Simulation summary

* H_i defect in amorphous In-Ti oxide, cation ratio In:Ti = 5:1, mean over sites, Fermi level at the conduction band minimum, against ½H2: HSE (remark: a learned potential made the glass; not checked against measurements; single trapped electrons weren't searched, and may be lower in hybrids) formation energy (charge +1) -0.72 eV, formation energy (charge -1, counting only the hydride at -1) 1.10 eV
* titanium disilicide in #63, unsupported (010) film with a thickness of 4.96 nm, made, 36 atomic layers, both faces Si-terminated and cut 1.99 Å above the next Ti layer, 300 K, current along [100]: r²SCAN (remark: not checked against measurements) ballistic conductance per width 23.7 G₀/nm, ballistic conductance per cross-sectional area 0.370 ×10¹⁵ S/m², ratio to the bulk's ballistic conductance per area 1.02, ratio to the bulk's conductivity (at the same constant relaxation time) 0.952
* reaction Ir(hfac)(CO)2* → Ir(hfac)(CO)* + CO* on Ir(211) precovered with 7.7 CO per nm², 1.82 nm² cell, hfac: hexafluoroacetylacetonate: harmonic transition-state theory on r2SCAN+rVV10//rev-vdW-DF2 (remark: the same calculation in rev-vdW-DF2 missed its lab check on clean surfaces' barriers; it may split as it lands; may be too fast, as any rise to the separated fragments isn't counted) log10 of the forward rate constant in s⁻¹ (200 °C) 11.2, log10 of the forward rate constant in s⁻¹ (300 °C) 11.5, log10 of the forward rate constant in s⁻¹ (400 °C) 11.7
* alpha-quartz silicon(IV) oxide, As replacing Si paired with Ga replacing Si, charge +1, spin 1/2, about C1 symmetry, nucleus: Ga with 4 O at 1.75 to 1.94 Å, part of the defect, 1.94 Å from the atom with the most spin: HSE (remark: HSE06, which gave the structure, may spread the hole too far; the sign means little, as η is near 1) quadrupole coupling eQVzz/h of ⁶⁹Ga -48.9 MHz, field-gradient asymmetry η 0.94
* Sn in place of one Ni atom 1.7 Å below the ferromagnetic Ni(100) surface: rev-vdW-DF2 height of Sn above the clean surface's top atoms -1.60 Å, displacement of Sn from the lattice site 0.09 Å, distance from Sn to the nearest Ni 2.52 Å, Bader charge of Sn 0.62 e, change in the slab's magnetic moment -3.0 μB, largest displacement of a host atom 0.19 Å
* commensurately strained Al0.25Ga0.75N on (0001) GaN, N atom (bonded to 1 Al at 1.90 Å and 3 Ga at 1.95 to 1.96 Å; 3.2 Å from the defect's centre; 1.0 Å into the Al0.25Ga0.75N from the interface at the Ga face (0001) of GaN) at an N vacancy (charge 0; spin moment 1 μB; 1.0 Å into the Al0.25Ga0.75N from the interface at the Ga face (0001) of GaN) in a stack: r2SCAN ΔSCF on HSE06 geometries (remark: atoms' shifts narrowly missed their lab check; one small model of the interface; the alloy is an ordered stand-in; the mean of any spin-split line; includes this model's interface dipole) core-level N 1s binding-energy shift (relative to the mean line inside the GaN without the defect) -0.15 eV
* wurtzite Zn0.67Mg0.33O with Sc on 8.33% of the cation sites and compensating vacancies on 4.17% of the cation sites, stress-free, one quasi-random Zn26Mg16Sc4O48 cell: HSE (remark: not checked against measurements) static permittivity perpendicular to c (at fixed strain) 7.18, static permittivity along c (at fixed strain) 10.63
* monolayer WSe2 capped with amorphous HfO2, O atom (bonded to 3 Hf at 1.99 to 2.18 Å; 3.2 Å from the defect's centre; 6.3 Å into the amorphous HfO2 from the other interface) at an O vacancy (charge +2; 6.4 Å into the amorphous HfO2 from the interface) in a stack: HSE06 ΔSCF on HSE06+D3(BJ) geometries (remark: atoms' shifts narrowly missed their lab check; one small model of the interface; includes a wider rearrangement of the stack; an unsure alignment; atoms move off their sites; the defect has rebonded away from its first site) core-level O 1s binding-energy shift (relative to the mean line inside the amorphous HfO2 without the defect) 0.51 eV
* gas-phase reaction Pt(CH2CHCH2)2 + CH3CH2OH → Pt(CH2CHCH2)(CH3CH2O) + CH3CHCH2: transition-state theory with Eckart tunneling on ωB97M-V//ωB97X-D3(BJ) (remark: this method missed its lab check on rates) log10 of the rate constant in cm³ molecule⁻¹ s⁻¹ (100 °C, high-pressure limit) -23.6, log10 of the rate constant in cm³ molecule⁻¹ s⁻¹ (200 °C, high-pressure limit) -21.7, log10 of the rate constant in cm³ molecule⁻¹ s⁻¹ (300 °C, high-pressure limit) -20.5, log10 of the rate constant in cm³ molecule⁻¹ s⁻¹ (400 °C, high-pressure limit) -19.6
* (111) face of bare aluminum, ordered monolayer of the phosphonic acid C6H7O3P (R-PO(OH)2 → RPO3H* + ½ H2, R = phenyl), 4.15 molecules per nm², 2 per cell: r2SCAN+rVV10 on rev-vdW-DF2 geometries (remark: not checked against measurements) work function of the uncoated surface 4.15 eV
* amorphous indium gallium oxide with an atomic In:Ga ratio of 2:1, O atom (bonded to 2 In and 2 Ga; 2.51 Å from the defect) at interstitial H (charge +1; as a hydroxyl; nearest metals Ga at 2.4 Å, Ga at 2.4 Å, Ga at 2.4 Å, In at 2.8 Å and In at 2.9 Å): HSE06 on r2SCAN geometries (remark: such values missed their lab check; a learned potential made the glass) quadrupole coupling C_Q of ¹⁷O -1.99 MHz
* atomic I adsorbed on Si-terminated Mo3Si(110) precovered with 6.7 I per nm², 1.35 nm² cell: RPBE//rev-vdW-DF2 (remark: the same calculation in rev-vdW-DF2 missed its lab check on clean surfaces) adsorption energy (negative if bound) -0.69 eV, change in adsorption energy from the clean surface (positive if weaker) 1.33 eV
* amorphous Mo54N36O10 (a-Mo54N36O10), melt-quenched: r2SCAN on PBEsol geometries (remark: not fully relaxed; a learned potential made the glass) density of states at the Fermi level 0.44 states/(eV atom)
* B1 SrO with 2 substitutional Be on the Sr sublattice per 16-formula-unit supercell, one quasi-random cell, stress-free, space group P-1, pseudocubic axes a ≤ b ≤ c: GGA-PBEsol (remark: not checked against measurements) lattice constant a 5.075 Å, lattice constant b 5.081 Å, lattice constant c 5.094 Å, volume per formula unit 32.77 Å³, largest deviation of a cell angle from 90° 2.8 degrees
* Hf0.75Zr0.25O2 (Pca2₁) doped with Ti at 6.25% of the cation sublattice, stress-free, one quasi-random Hf23Zr7Ti2O64 cell: r2SCAN+rVV10 (remark: not checked against measurements) lattice constant a 5.231 Å, lattice constant b 5.008 Å, lattice constant c 5.039 Å
* an extra Ar atom in amorphous Ti35Al15N50, mean over cells, no tunneling: r2SCAN + harmonic transition-state theory (remark: not checked against measurements; a site's energy may be too low, if the glass itself settled; a cell of the glass isn't fully settled; the settled glass's own saddles weren't calculated, which makes the barrier unsure; a most stable site has a host atom moved to another place, and a lower one may have been missed; an unconverged hop may be higher; the glass itself settled at a site, which makes this unsure; mostly host atoms move at a saddle, so the prefactor is poor; for H in metallic glasses such barriers are mostly above the measured ones; a learned potential made the glass; may be off by several orders of magnitude) log10 of the diffusivity in m²/s (25 °C) -90.4, log10 of the diffusivity in m²/s (100 °C) -73.6, log10 of the diffusivity in m²/s (400 °C) -44.0
* a-In–Ga–Zn–O with cation ratio In:Ga:Zn = 5:1:6, O atom (bonded to 1 In and 3 Zn at 1.93 to 2.37 Å), defect-free, quenched sample 7: r²SCAN (remark: such values missed their lab check; a learned potential made the glass) quadrupole coupling C_Q of ¹⁷O 3.13 MHz, field-gradient asymmetry η 0.77
* extra Br atom at the dangling bond of a C atom bound to three Si atoms near the interface of SiO2 on the (0001) and (000-1) faces of 4H-SiC, 1.0 Å into the 4H-SiC from interface 2, the C face, (000-1), of 4H-SiC against SiO2: HSE (remark: one site in one model) net spin moment (charge state 0) 0.00 μB, length of the Br atom's shortest bond, to C (charge state 0) 1.916 Å, intrinsic atomic orbital (IAO) charge of the Br atom (charge state 0) 0.14 e
* diamond-cubic germanium, Ru at a substitutional site, at the measured lattice, charge -1, spin 1/2, about C3v symmetry, nucleus: Ge with 1 Ru at 2.37 Å and 3 Ge at 2.45 Å, 2.37 Å from the atom with the most spin: r2SCAN on HSE06 geometries (remark: sensitive to the k-mesh; rough, as it's sensitive to the k-mesh; the isotropic part lacks core polarization) isotropic ⁷³Ge hyperfine coupling a -40.2 MHz, axial ⁷³Ge hyperfine coupling b (A∥ = a + 2b) -2.40 MHz
* Co diffusing along the Σ11 (332)[1-10] STGB of fcc Cu: r²SCAN (remark: this method missed its lab check) activation energy including any defect formation (along [1-10]) 1.32 eV, activation energy including any defect formation (along [11-3]) 1.56 eV, activation energy in the easiest direction minus the bulk's -0.66 eV, activation energy in the easiest direction minus the bulk's, plus the segregation energy -0.66 eV
* zinc-blende InP in F-43m, Mg on In's site next to O on P's site, charge 0, C3v symmetry: PBEsol at r2SCAN's lattice bond length Mg-O (at the defect, 64-site cell, one k-point) 2.106 Å
* amorphous gallium zinc oxide with an atomic Ga:Zn ratio of 1:1, O atom (neighbours Ga at 1.83 Å (which has 4 O), Ga at 1.84 Å (4 O), Zn at 2.08 Å (4 O); 2.72 Å from the defect) at interstitial H (charge -1; as H on metal; nearest metals Zn at 1.7 Å, Zn at 1.8 Å, Ga at 3.0 Å, Ga at 3.1 Å and Ga at 3.1 Å): r²SCAN (remark: such values missed their lab check; a learned potential made the glass; usually not the lowest form at this charge) quadrupole coupling C_Q of ¹⁷O 4.99 MHz, field-gradient asymmetry η 0.58
* polar orthorhombic hafnium(IV) oxide in #29, Zr replacing Hf paired with the O vacancy, charge -1, spin 1/2, on the O site with 4 Hf at a mean 2.18 Å, about C1 symmetry, nucleus: Hf with 6 O at 2.08 to 2.20 Å, 3.33 Å from the atom with the most spin: HSE (remark: hardly checked against measurements for such a metal; the electron may be partly the host's own; the orbital term is left out, and may be large; the isotropic part lacks core polarization) principal ¹⁷⁷Hf hyperfine value (smallest in size) -15.7 MHz, principal ¹⁷⁷Hf hyperfine value (middle in size) -24.6 MHz, principal ¹⁷⁷Hf hyperfine value (largest in size) -27.9 MHz
* gaseous In(O2CH), name: (formato)indium: binary-encounter-Bethe (BEB) theory on G0W0 levels//ωB97X-D3(BJ) (remark: not checked against measurements) total electron-impact ionization cross section at 70 eV 9.46 Å², total electron-impact ionization cross section at 100 eV 9.57 Å², total electron-impact ionization cross section at 200 eV 8.18 Å², total electron-impact ionization cross section at 500 eV 5.16 Å², total electron-impact ionization cross section at 1000 eV 3.23 Å²
* wurtzite-type GaN with calcium substituted on 16.7% and zirconium on 16.7% of the cation sites, (0001) film at -2% biaxial strain, one quasi-random Ga32Ca8Zr8N48 cell: r2SCAN+rVV10 effective coordination number of Ga 3.9, mean bond length of Ga 1.950 Å, effective coordination number of Ca 4.0, mean bond length of Ca 2.272 Å, effective coordination number of Zr 3.9, mean bond length of Zr 2.059 Å
* fluorinated ZnO(10-10) (wurtzite) with F at 11.9 per nm², surface Zn atom (bonded to O and 2 F, and to Cl of the adsorbate; 0.1 Å below the adsorbate-free surface's top heavy atom) beside reacted TaCl5 (split into Cl4Ta (on F, O and Zn) and Cl (on Zn)), coverage 0.75 per nm²: r2SCAN+rVV10 (remark: the surface is metastable, as it has a lower form; other products may be lower) bond length Zn-O 1.89 Å, shortest bond length Zn-F 1.92 Å, longest bond length Zn-F 2.08 Å, bond length Zn-Cl (to the adsorbate) 2.25 Å
* the aqueous cleavage of the Si-H bond of Si(GeH3)3-H (a cluster model of SiGe) by water (helped by H3PO4), 3 further explicit waters, etchant at 1 mol/L, direct path with no adduct: PBE0-D3(BJ)/SMD//B3LYP-D4 (remark: this method missed its lab check) Gibbs energy barrier at 25 °C (largest rise from the reactants or any minimum reached first) 140.0 kJ/mol, log10 of the Eyring rate per bond in s⁻¹ (25 °C, 1 mol/L of etchant) -11.7
* bare Mo(110), ordered monolayer of the sulfonic acid C6H6O3S (R-SO3H → RSO3* + ½ H2, R = phenyl), 4.77 molecules per nm², 2 per cell: r2SCAN+rVV10 on rev-vdW-DF2 geometries (remark: this kind of calculation missed its lab check; such changes were mostly too negative) change in work function on coating -3.02 eV
* alpha-gallium mononitride, B replacing Ga paired with the N vacancy, net spin 0 μB at charge +3 and 1 μB at charge +2: DD-r2SCAN (remark: one charge is never the lowest (negative U)) mass-weighted displacement ΔQ between the charge states (+3/+2) 4.14 amu^½ Å, largest displacement of an atom between the charge states (+3/+2) 0.28 Å
* hexagonal La2O3(0001) hydroxylated to 10.0 OH/nm², reaction O-H* + O-Ta(NtBu)(NEt2)2* → (O)2Ta(NtBu)(NEt2)* + HNEt2 (later ligand exchange; following O-H* + Ta(NtBu)(NEt2)3 → O-Ta(NtBu)(NEt2)2* + HNEt2; the grafted Ta is bonded to one O and one OH of the surface), 1.20 nm² cell: transition-state theory on RPBE//r2SCAN+rVV10 (remark: r2SCAN+rVV10 missed its lab check on barriers; may be largely strain; other bonds change too) log10 of the rate constant of crossing the barrier in s⁻¹ (100 °C) 2.9, log10 of the rate constant of crossing the barrier in s⁻¹ (200 °C) 4.9, log10 of the rate constant of crossing the barrier in s⁻¹ (300 °C) 6.2, log10 of the rate constant of crossing the barrier in s⁻¹ (400 °C) 7.2
* dipalladium silicide in #189, Au replacing Pd, the lowest of the inequivalent sites, rich limits set by the pure elements or spontaneous vacancies, ignoring other compounds: r²SCAN (remark: not checked against measurements) solution energy (Pd-rich, Au from bulk Au) 0.96 eV, solution energy (Si-rich, Au from bulk Au) -0.08 eV
* c-elemental silicon, As at a substitutional site paired with Pt at a substitutional site, net spin 0 μB at charge +1 and 1 μB at charge 0: DD-r2SCAN (remark: such values missed their lab check) vertical emission energy if radiative (electron capture at charge +1) 0.47 eV, vertical photoionization energy (electron release from charge 0) 0.71 eV, vertical emission energy if radiative (hole capture at charge 0) 0.44 eV, vertical photoionization energy (hole release from charge +1) 0.68 eV